Simulation summary

Ni2GeSi2 (space group I4/mmm) by r2SCAN -> D(E) averaged from about 0.2 eV below to about 0.2 eV above E$_{F}$ 0.441 states/eV per atom
potassium silver selenide (K$_{5}$AgSe$_{3}$) (space group P-62m), (0001) in-plane biaxial strain of +1.5% by PBEsol -> ΔE vs. the undeformed cell 2.353 meV per atom, average in-plane stress (tensile positive) 0.706 GPa
Mn$_{2}$NiCd intermetallic (space group P4/mmm) by PBE -> calculated density 7.711 g/cm³, avg. NN distance r$_{NN}$ 2.631 angstrom, a-axis lattice constant 2.962 angstrom, unit cell dimension c 6.896 angstrom, ⟨d$_{NN}$⟩ (Cd site, 12-fold coordination) 2.924 angstrom
ordered In$_{0.4}$Ga$_{0.2}$Al$_{0.4}$Sb (space group R3m) by PBE -> bulk modulus 43 GPa
B1 In1 N2 (space group P3m1) by PET-OMAD-S (machine-learned potential) -> E$_{f}$ 0.0 eV/atom
Nb1 S1 Se1, 2D slab by r2SCAN (remark: without LO-TO splitting) -> maximum zone-center phonon frequency (no LO-TO splitting) 372 cm⁻¹
rutile PdO$_{2}$ by PW91 -> D(E) averaged from about 0.2 eV below to about 0.2 eV above E$_{F}$ 0.871 states/eV per atom
ordered Mg$_{0.5}$Zn$_{0.5}$Se (space group R3m) by LDA -> electron effective mass m* 0.13 m₀
Al4P3As (space group Amm2) by SevenNet-l3i5 (machine-learned potential) -> polycrystalline shear modulus in the Voigt-Reuss-Hill approximation 38.45 GPa, modulus of elasticity (Hill average) 99.76 GPa, Poisson's ratio (Hill) 0.297, H$_{V}$ (empirical estimate) 5.806 GPa, longitudinal sound velocity v$_{l}$ (polycrystalline) 7.056 km/s, speed of sound (shear waves, polycrystal) 3.791 km/s
TiMo3N4 (space group P-6m2), +1.5% biaxial strain in the (0001) plane by PET-OMat-S (machine-learned potential) -> ΔE vs. the undeformed cell 8.519 meV per atom, average in-plane stress (tensile positive) 8.747 GPa
ordered Hf$_{0.5}$Zr$_{0.5}$N (space group R-3m), (0001) in-plane biaxial strain of -2.25% by PW91 -> mean atomic volume 12 Å^3/atom
iridium platinum nickel silicide (IrPtNi$_{2}$Si$_{4}$) (space group Pm) by PBE -> a-axis lattice constant 5.336 angstrom, lattice parameter b 3.494 angstrom, unit cell dimension c 5.875 angstrom, calculated density 9.354 g/cm³, avg. NN distance r$_{NN}$ 2.366 angstrom, β angle of the conventional unit cell 90.29 deg